Calculated properties

| Compound | Symmetry | System | Method | Remark | Result |
|---|---|---|---|---|---|
| silicon–niobium neutral-atom pair in isolation | - | spin treatment: unrestricted, state: lowest found | scalar-relativistic r2SCAN | - | expectation value of S² (0.5 Å apart) 0.76; expectation value of S² (0.6 Å apart) 0.76; expectation value of S² (0.7 Å apart) 0.76; expectation value of S² (0.8 Å apart) 0.76; expectation value of S² (0.9 Å apart) 0.75; expectation value of S² (1 Å apart) 0.76 |
| hcp Ru(0001) / 4 atomic planes of fcc Al(111) / hcp Ru(0001) junction | - | bottom-up layer order, up to 2.8% applied strain, close-packed rows parallel | r²SCAN | an idealized interface | interlayer spacing (between the lower Ru and the Al) 2.05 Å; shortest Ru-Al distance (between the lower Ru and the Al) 2.59 Å |
| SiH2(NHtBu)2 adsorbed on hydroxylated α-Al2O3(0001), with 15.3 bridging OH per nm² | - | undissociated, 0.73 molecules/nm² | HSE06-D3//r2SCAN+rVV10 | not checked against measurements | adsorption energy (negative if bound) -1.13 eV |
| orthorhombic cobalt diarsenide (CoAs2) | No. 58 | r2SCAN-optimized geometry with lattice parameters c < a < b | r2SCAN+SOC + Boltzmann transport with a constant mean free path | not checked against measurements | transverse orbital magnetoresistance Δρ/ρ (averaged over three axes, with field times mean free path at 100 T nm) 1.1 %; transverse orbital magnetoresistance Δρ/ρ (averaged over three axes, with field times mean free path at 1000 T nm) 31 %; longitudinal orbital magnetoresistance Δρ/ρ (averaged over three axes, with field times mean free path at 100 T nm) 0.18 %; longitudinal orbital magnetoresistance Δρ/ρ (averaged over three axes, with field times mean free path at 1000 T nm) 8.9 % |
| the reaction Si(CH3)(OH)* → SiCH3* + OH* on W(110) | - | - | harmonic transition-state theory on optB88-vdW//rev-vdW-DF2 | the same calculation in rev-vdW-DF2 missed its lab check on barriers | log10 of the forward rate constant in s⁻¹ (200 °C) 11.1; log10 of the forward rate constant in s⁻¹ (300 °C) 11.4; log10 of the forward rate constant in s⁻¹ (400 °C) 11.6; log10 of the backward rate constant in s⁻¹ (300 °C, per site at unit coverages) 4.8 |
| SiH2I2 adsorbed on Si-terminated HfSi(210) (axes b < c < a) | - | - | rev-vdW-DF2 | this method missed its lab check on binding energies; some starts fell apart, so it may be short-lived | harmonic free energy of adsorption at 10 Pa (200 °C) -0.77 eV; harmonic free energy of adsorption at 10 Pa (300 °C) -0.50 eV; harmonic free energy of adsorption at 10 Pa (400 °C) -0.23 eV |
| chlorine at the coincidence-lattice interface between the (111) face of Ir and the (001) face of TiN | - | interfacial solute density of one atom per 1.02 nm², 16:11 surface cells in coincidence at 4.3°, TiN side strained by 3.6% and 0.3% | GGA-PBEsol | not checked against measurements; an idealized interface, with no sites tried inside the TiN | segregation energy from a substitutional site in bulk Ir (negative if bound) (most stable site) -2.25 eV |
| gas-phase ion-pair formation e⁻ + MePO3H2 → CH2P(O)(OH)2⁺ (rearranged) + H⁻ + e⁻ | - | parent molecule: methylphosphonic acid | PBE0-D3(BJ)//ωB97X-D3(BJ) | not checked against measurements | thermochemical threshold energy at 0 K 11.88 eV |
| hydrogen-passivated Si(100)-2×1 surface with a single H on every dimer atom | - | surface Si atom (bonded to H and 2 Si, and to O of the adsorbate; 0.1 Å above the adsorbate-free surface's top heavy atom) beside reacted CF3COOH (inserted into a surface Si-Si bond), coverage = 0.85/nm2 | r2SCAN ΔSCF on r2SCAN+rVV10 geometries | other products may be lower | core-level Si 2p3/2 binding energy (from the vacuum level of the adsorbate-free surface, calibrated to one measured line) 105.10 eV; core-level Si 2p3/2 binding-energy shift (relative to the substrate's own line) 1.25 eV; initial-state part of the Si 2p3/2 shift (relative to the substrate's own line) 0.62 eV; final-state (screening) part of the Si 2p3/2 shift (relative to the substrate's own line) 0.63 eV |
| [TeF2(OH)2(H2O)] in water | - | square pyramidal, singlet | ωB97M-V/SMD//B3LYP-D4 with 12 explicit outer waters | - | total intrinsic atomic orbital charge on the outer waters 0.15 e |
| conversion of Al(CH3CH(CH2)CH3)Cl(ad) to AlCl(ad) + CH3CH(CH2)CH3(ad) on the mixed Al/Co termination of CoAl(110) | - | - | rev-vdW-DF2 | this method missed its lab check | activation barrier from the adsorbed reactant 0.42 eV |
| interstitial hydrogen close to the interface between Al2O3 and Al0.25Ga0.75N(0001) | - | 4.6 Å into the Al0.25Ga0.75N from interface 1, the Ga face, (0001), of Al0.25Ga0.75N against Al2O3, bonded to 1 N at charge +1, bonded to 1 Al + 2 Ga at charge -1 | r²SCAN | one site in one model; one charge is only metastable; the H stays a proton, with its electrons on the stack's own atoms; the same calculation in HSE06 missed its lab check | transition level above valence band of Al0.25Ga0.75N (+1/0) 3.11 eV |
| potassium–calcium neutral-atom pair in isolation | - | spin treatment: unrestricted, state: lowest found | scalar-relativistic r2SCAN | - | net number of unpaired spins (0.2 Å apart) 3; net number of unpaired spins (0.25 Å apart) 3; net number of unpaired spins (0.3 Å apart) 1; net number of unpaired spins (0.35 Å apart) 1; net number of unpaired spins (0.4 Å apart) 1; net number of unpaired spins (0.5 Å apart) 3 |
| a-InGaZnO4 (6.9 OH/nm²) | - | reaction [C4H9S]* + HfCl4 → Cl* + [C4H9S]HfCl3 at a full inhibitor layer of butanethiol (bound by BuSH + OH* → C4H9S* + H2O; 5.2 per nm²), supercell area 1.16 nm², p_gas = 10 Pa | transition-state theory on rev-vdW-DF2//r2SCAN+rVV10 | not checked against measurements; from a constrained structure, not a true saddle; one patch of a glass that a learned potential made; the slab has a lower form; with estimated vibrations | Arrhenius activation energy of the reaction from the adsorbed state (250 °C) 0.26 eV; log10 of the rate constant of the reaction from the adsorbed state in s⁻¹ (250 °C) 10.6; log10 of the reaction probability per collision (250 °C) -6.6 |
| gas-phase reaction AlH2Cp → AlH2 + Cp | - | - | a collision-limit estimate on PBE0-D3(BJ) with Lindemann falloff | not checked against measurements | log10 of an upper bound on the rate constant in s⁻¹ (300 °C, in 100 Pa of N2) -11.4 |
| aqueous-phase oxidative attack of H2SO5 on the Ge–Ge bond of a GeH2(GeH3)-GeH3 cluster representing germanium | - | 3 additional explicit water molecules, 1 M preassociated etchant, single-step oxidation | ωB97M-V/SMD//B3LYP-D4 | this method missed its lab check; the change with temperature is unreliable; B3LYP-D4 and ωB97M-V disagree, so the saddle may be misplaced; probably too high, as this functional overestimates saddles with a long O-O bond; ωB97M-V's barriers for Ge and SiGe are far above those from measured etch rates | Gibbs energy barrier at 80 °C (largest rise from the reactants or any minimum reached first) 156.4 kJ/mol; log10 of the Eyring rate per bond in s⁻¹ (80 °C, 1 mol/L of preassociated etchant) -10.3; Gibbs energy barrier at 130 °C (largest rise from the reactants or any minimum reached first) 164.9 kJ/mol; log10 of the Eyring rate per bond in s⁻¹ (130 °C, 1 mol/L of preassociated etchant) -8.4 |
| B-doped wurtzite GaN with B on 4.17% of cation sites | - | (0001)-oriented film at +3% biaxial strain, single Ga46B2N48 special quasirandom structure | r²SCAN | not checked against measurements | longitudinal sound speed along c at open circuit 7.90 km/s |
| free-standing (101) slab of polar orthorhombic (Pca21) ZrO2 with 4 cation layers | - | c as the polar axis, 1×2 slab, 1 O²⁻ removed from the negative side and placed on the positive side in each 74 Å² cell | one-shot HSE06 on r2SCAN+rVV10 orbitals and geometries | not checked against measurements | energy of the crystal that it was cut from relative to the bulk monoclinic (P21/c) phase 62.4 meV per cation |
| TiCp2Cl2 adsorbed on bare Cu(111) | - | undissociated, 1.14 molecules/nm² | vdW-DF2 | - | shortest bond from adsorbate Cl to surface Cu 2.57 Å |
| BH2N(C(CH3)(NCH3))(CH3)(ads) on Ru(10-15) | - | - | optB88-vdW//rev-vdW-DF2 | the same calculation in rev-vdW-DF2 missed its lab check on binding energies | harmonic free energy of adsorption at 10 Pa (200 °C) -1.92 eV; harmonic free energy of adsorption at 10 Pa (300 °C) -1.59 eV; harmonic free energy of adsorption at 10 Pa (400 °C) -1.27 eV |
| SiO2 on (001)-oriented Si with 1.5% compressive biaxial strain applied | - | Si atom (bonded to 4 Si at 2.33 to 2.34 Å; 8.9 Å into the Si from the interface) in a stack | HSE06 ΔSCF | atoms' shifts narrowly missed their lab check; one small model of the interface; the frozen core made Si's shifts 12% too large in test molecules | core-level Si 2p binding-energy shift (relative to the mean line inside the Si) 0.00 eV |
| monoclinic hafnia | No. 14 | copper in an interstitial position, minimum-energy configuration at every charge state | r²SCAN | not checked against measurements | relaxation volume (charge +1, Fermi level at the valence band top) 5.8 Å³; relaxation volume (charge +1, Fermi level at the conduction band bottom) 6.7 Å³; slope of the formation energy with tensile biaxial strain in the (001) plane (charge +1, Fermi level at the valence band top) -105 meV/%; slope of the formation energy with tensile strain under uniaxial stress along [100] (charge +1, Fermi level at the valence band top) -5 meV/% |
| Mg_Rh in Rh(100) (site depth 1.8 Å) | - | - | rev-vdW-DF2 | - | height of Mg above the clean surface's top atoms -1.85 Å; displacement of Mg from the lattice site 0.02 Å; distance from Mg to the nearest Rh 2.66 Å; Bader charge of Mg 1.53 e; largest displacement of a host atom 0.03 Å |
| aqueous reaction Si(NH2)2F-NHSiH3 + HF2⁻ (Si–N scission, SiN_x cluster model) | - | 1 further explicit water, etchant at 1 mol/L, associative path | ωB97M-V/SMD//B3LYP-D4 | this method missed its lab check; the change with temperature is unreliable; probably overstates the barrier, as another protonated group would leave first; with so few waters the separated reactants lie too high, so the etchant seems too reactive; ωB97M-V's Si-N barriers are far below those from measured etch rates | Gibbs energy barrier at 80 °C (largest rise from the reactants or any minimum reached first) 50.1 kJ/mol; log10 of the Eyring rate per bond in s⁻¹ (80 °C, 1 mol/L of etchant) 5.5 |
| tetragonal ordered Ge0.25Si0.75 | No. 115 | carbon in an interstitial position, ordered alloy | r2SCAN with HSE06 band edges | a lower state may be missing; this method missed its lab check on levels | zero phonon line (electron capture at charge +1) 0.67 eV; relaxation energy (electron capture at charge +1) 0.09 eV; mean phonon energy (electron capture at charge +1) 55 meV; lower bound on the Huang Rhys factor (electron capture at charge +1) 1.6; classical barrier to nonradiative capture (electron capture at charge +1) 0.93 eV; emission width at 300 K (electron capture at charge +1) 0.19 eV |
| gas-phase reaction B(SH)3 → B(SH)2 + SH | - | - | a collision-limit estimate on CCSD(T)//PBE0-D3(BJ) | not checked against measurements | log10 of an upper bound on the high-pressure rate constant in s⁻¹ (200 °C) -27.6; log10 of an upper bound on the high-pressure rate constant in s⁻¹ (300 °C) -19.7; log10 of an upper bound on the high-pressure rate constant in s⁻¹ (400 °C) -14.0 |
| excess Tl atom in non-crystalline Pd78Cu6Si16 | - | relaxed from the largest voids, site-averaged | r²SCAN | a learned potential made the glass | Bader charge of Tl (at the easiest hop's saddle) 0.42 e; Bader volume of Tl (at the easiest hop's saddle) 17.8 Å³; magnetic moment of Tl (at the easiest hop's saddle) 0.0 μB; distance from Tl to its nearest atom (at the easiest hop's saddle) 2.60 Å |
| gaseous HfCl3(C2H4) | - | name: trichloro(ethylene)hafnium | ωB97M-V//ωB97X-D3(BJ) | not checked against measurements | adiabatic electron affinity 2.46 eV |
| a free-standing (011) film of 12 cation layers cut from polar orthorhombic (Pca21) Hf0.5Zr0.5O2 | - | polar axis c, Hf and Zr in alternate planes, 1×2 cell, with 1 × (O²⁻ added on the positive face and O²⁻ taken off on the negative face) per 75 Å² cell | r2SCAN+rVV10 | not checked against measurements | spacing between cation layers 7 and 8 (counted from the polarization's positive face) 1.769 Å; spacing between cation layers 8 and 9 (counted from the polarization's positive face) 1.810 Å; spacing between cation layers 9 and 10 (counted from the polarization's positive face) 1.755 Å; spacing between cation layers 10 and 11 (counted from the polarization's positive face) 1.883 Å; spacing between cation layers 11 and 12 (counted from the polarization's positive face) 1.602 Å |
| reaction O2* → 2 O* on Ir(111) precovered with 1.9 (MeCp) per nm² | - | cell cross-section 1.61 nm^2 | r2SCAN+rVV10//rev-vdW-DF2 | not checked against measurements | reaction energy (each species adsorbed separately) -2.52 eV |
| polar orthorhombic (Pca21) HfO2 with Al on 6.25% of the cation sites, Si on 3.12% of the cation sites and compensating vacancies on 1.56% of the O sites | - | stress-free, one quasi-random Hf29Al2SiO63 cell, uniform polarization reversal through the tetragonal structure | r2SCAN+rVV10 | not checked against measurements; the tetragonal structure is distorted | switching barrier 67.0 meV per formula unit; energy of the reversed state relative to the start, with the dopants left in place 56.0 meV per formula unit; spontaneous polarization (half the charge switched along c) 38.2 μC/cm² |
| Al-doped polar orthorhombic Hf0.5Zr0.5O2 (Pca2₁) with Al on 6.25% of cation sites and charge-compensating vacancies on 1.56% of O sites | - | (001)-oriented film at -3% biaxial strain, single Hf15Zr15Al2O63 special quasirandom structure | GGA-PBEsol | not checked against measurements | mean static permittivity (at fixed strain) 23.7; static permittivity normal to the film (at fixed strain) 28.0; mean optical permittivity 5.25; static permittivity along the long axis a (at fixed strain) 19.7; static permittivity along b (at fixed strain) 23.3; static permittivity along the polar axis c (at fixed strain) 28.0 |